Simulation summary

CrFeP₂ (space group Pmc2₁) | r²SCAN | maximum ρλ over the transport axes 455 ×10⁻¹⁶ Ω m²
Pb₂P₃O₁₀ (space group Cm) | r²SCAN | maximum ρλ over the transport axes 74.6 ×10⁻¹⁶ Ω m²
ThCoGe (space group Cmcm) | r²SCAN | maximum ρλ over the transport axes 23.9 ×10⁻¹⁶ Ω m² | spin polarisation of the current -23 %
V₃Ru₅ (space group Pbam) | r²SCAN | maximum ρλ over the transport axes 25.4 ×10⁻¹⁶ Ω m²
ScNiAl₄ (space group Cmcm) | r²SCAN | maximum ρλ over the transport axes 39.7 ×10⁻¹⁶ Ω m²
La₅RhIn₂ (space group Pbam) | r²SCAN | maximum ρλ over the transport axes 32.2 ×10⁻¹⁶ Ω m²
ScZrSnC (space group P6₃mc) | r²SCAN | maximum ρλ over the transport axes 291 ×10⁻¹⁶ Ω m²
La₆CoCu₂ (space group P2₁/c) | r²SCAN | maximum ρλ over the transport axes 36.8 ×10⁻¹⁶ Ω m²
Ca₃Mg₂In (space group P4/mmm) | r²SCAN | maximum ρλ over the transport axes 19.4 ×10⁻¹⁶ Ω m²
Pd₆Cu₃In (space group P2₁/m) | r²SCAN | maximum ρλ over the transport axes 23.5 ×10⁻¹⁶ Ω m²
ZrAuZn (space group P-62m) | r²SCAN | maximum ρλ over the transport axes 201 ×10⁻¹⁶ Ω m²
CoNiRh2 (space group P4/mmm) | r²SCAN | maximum ρλ over the transport axes 6.65 ×10⁻¹⁶ Ω m² | spin polarisation of the current 9 %
SrMg₁₆Al₁₂ (space group R3m) | r²SCAN | maximum ρλ over the transport axes 23.4 ×10⁻¹⁶ Ω m²
Sc₂ZrPdO (space group P4/mmm) | r²SCAN | maximum ρλ over the transport axes 13.2 ×10⁻¹⁶ Ω m²
CaAgZn (space group Ima2) | r²SCAN | maximum ρλ over the transport axes 20.8 ×10⁻¹⁶ Ω m²
NiRh6Pt5 (space group Immm) | r²SCAN | maximum ρλ over the transport axes 6.13 ×10⁻¹⁶ Ω m² | spin polarisation of the current -31 %
Sr₃Rh₃Zn (space group Cmcm) | r²SCAN | maximum ρλ over the transport axes 51.4 ×10⁻¹⁶ Ω m²
Ca₂SnBi (space group P4/mmm) | r2SCAN+rVV10 | maximum ρλ over the transport axes 49.7 ×10⁻¹⁶ Ω m²
Ta4Nb2Mo (space group P-1) | r²SCAN | maximum ρλ over the transport axes 7.12 ×10⁻¹⁶ Ω m²
BaAu₃In₄ (space group P4/mmm) | r²SCAN | maximum ρλ over the transport axes 24.1 ×10⁻¹⁶ Ω m²
HfRhP (space group Pnma) | r²SCAN | maximum ρλ over the transport axes 201 ×10⁻¹⁶ Ω m²
Ca₂NbPt₃Si₄ (space group P-4m2) | r²SCAN | maximum ρλ over the transport axes 130 ×10⁻¹⁶ Ω m²
La14Co3Pt6 (space group P3m1) | r²SCAN | maximum ρλ over the transport axes 37.7 ×10⁻¹⁶ Ω m²
LaAuZn2Ga (space group Imm2) | r²SCAN | maximum ρλ over the transport axes 12.7 ×10⁻¹⁶ Ω m²
MnPt₉Zn₂ (space group P4/mmm) | r²SCAN | maximum ρλ over the transport axes 10.9 ×10⁻¹⁶ Ω m² | spin polarisation of the current -5 %
Hf₂Rh₅P (space group Pbam) | r²SCAN | maximum ρλ over the transport axes 347 ×10⁻¹⁶ Ω m²
Nb₂CuIn (space group P4/mmm) | r²SCAN | maximum ρλ over the transport axes 17.5 ×10⁻¹⁶ Ω m²
SrMg₂Zn₂Ga₂ (space group R-3m) | r²SCAN | maximum ρλ over the transport axes 35.4 ×10⁻¹⁶ Ω m²
BaPtSb (space group I4₁md) | r2SCAN+rVV10 | maximum ρλ over the transport axes 36.3 ×10⁻¹⁶ Ω m²
Mn₆AlSi (space group P4/mmm) | r²SCAN | maximum ρλ over the transport axes 19.9 ×10⁻¹⁶ Ω m² | spin polarisation of the current -54 %
YPt₆Ge (space group P4/mmm) | r²SCAN | maximum ρλ over the transport axes 18.5 ×10⁻¹⁶ Ω m²
CaLa₃Rh₂Si₆ (space group P6/mmm) | r²SCAN | maximum ρλ over the transport axes 33.3 ×10⁻¹⁶ Ω m²